First-principles data

RPBE//rev-vdW-DF2 run on adsorbed CH3CCHCCH2 → adsorbed CH2CCHCCH2 + adsorbed H on η2-CuAl(001) with Al/Cu termination, lattice axes labelled so that b < c < a (remark: not checked against measurements) finished: reaction energy E_rxn, non-interacting separate adsorbates = 0.60 eV
r2SCAN run on ZrO2 (P21/c), (010) surface, baddeleyite structure, axes a < b < c, β = 99°, 15.7 Å slab, relaxed in the 1×1 cell, cut between atomic planes 0.08 Å apart, with O outermost on both sides, for the O atom 1.84 Å below the outermost atom (remark: may depend on the slab's thickness; the slab may have begun to change phase, so it may depend on the thickness) finished: out-of-plane displacement Δz from the bulk site (positive outward) = 0.79 Å, in-plane shift Δr∥ from the bulk lattice site = 0.88 Å, q_Bader = -1.38 e, minimum O-Zr distance = 2.146 Å
r2SCAN run on interstitial carbon close to the interface of nitridated SiO2 on the polar faces of 4H-SiC, 0.6 Å into the amorphous SiO2 from interface 2, the C face, (000-1), of 4H-SiC against nitrided SiO2, bonded to 1 C + 3 Si at charge +2, bonded to 1 C + 2 Si at charge -4 (remark: one site in one model; includes a wider rearrangement of the stack; its rebonding leaves an atom further out short of a bond; the defect moves or rebonds away from this site; not converged with the cell's size; the same calculation in HSE06 missed its lab check) finished: disproportionation energy U_eff for 2 D^q → D^(q+1) + D^(q−1), q = -2 = -0.11 eV
r2SCAN on r2SCAN+rVV10 geometries run on amine-functionalized monoclinic HfO2(001) bearing 3.8 bridging NH2 and 3.8 bridging OH groups per square nanometer, C atom (in C5HF6O2; bonded to 3 F and C; one of 2 alike) of reacted hexafluoroacetylacetone (enol) (split into C5HF6O2 (on Hf) and H (on O)), coverage 0.95 per nm² (remark: the surface is metastable, as it has a lower form; other products may be lower; less sure, as electrons probably drifted into a level that the hole pulls down) finished: Bader atomic charge q(C) in the core-hole final state, hole charge counted = 0.91 e, gain in QTAIM electron population of the adsorbate due to the core hole (exaggerates the charge transfer) = 0.11
r2SCAN run on amorphous mixed oxide of indium, gallium and zinc in the atomic proportions 3:2:1, In atom (bonded to 6 O at 2.10 to 2.34 Å), defect-free, quenched sample 4 (remark: such values missed their lab check, which had only other elements; a learned potential made the glass) finished: ¹¹⁵In NMR quadrupolar coupling parameter C_Q = 183 MHz, quadrupole asymmetry parameter η = 0.36
r2SCAN on r2SCAN+rVV10 geometries run on GeSe2 glass, one Xe atom, at one cell's bottleneck, centred 2.04 Å from the nearest atom of the undisturbed glass, closest contact Xe to Se 3.29 Å (remark: not checked against measurements; a learned potential made the glass; the top is approximate, as no saddle converged) finished: energy barrier for permeation from the gas phase to the highest saddle point on the most favourable path through the glass = 1.61 eV, diffusion barrier (highest point on the lowest-barrier path through the glass, relative to the lowest-energy site) = 1.33 eV
LAK on r2SCAN geometries run on In-Zn-O in the amorphous phase (In:Zn at. ratio 1:3), Zn atom (bonded to 3 O; to 4 O without the defect; 1.82 Å from the defect) at an O vacancy with one H 2.4 Å away (charge -1; as H on metal; the missing O was bonded to 1 In and 3 Zn; the metals nearest to the vacant site are In at 1.7 Å, Zn at 1.8 Å, Zn at 2.0 Å, Zn at 2.3 Å and In at 3.3 Å) (remark: such values missed their lab check; a learned potential made the glass; it may ionize in a larger cell; metals trap two of the electrons, and in HSE06 such forms are almost never as stable as charge +1) finished: zinc-67 quadrupolar coupling C_Q = 14.7 MHz
r2SCAN+rVV10 run on ZrSiO4 glass, reaction Si-O + NH3 → Si-NH2 + H-O of one molecule with one Si-O bond, at one 1.67 Å bond picked for a low transition state, with the attacked Si bonded to 4 O, and the leaving O to 1 Si and 2 Zr at angles of 98° and 105° to the bond, in the product (remark: a learned potential made the glass; other bonds change too) finished: internuclear distance r between the attacked silicon and the leaving oxygen = 3.24 Å, Si(attacked)–N(molecule) distance = 1.77 Å, distance between the attacking molecule's nitrogen and the transferring hydrogen = 3.37 Å, interatomic distance between the departing O and the migrating H = 0.98 Å